We ran ωB97M-V//ωB97X-D3(BJ) on gaseous Fe(cod) (name: (1,5-cyclooctadiene)iron) (remark: spin-contaminated) and found that its Fe 3d character of the vertically ionized orbital is 92 % and its hole-orbital RMS radius (vertical ionisation) is 1.0 Å.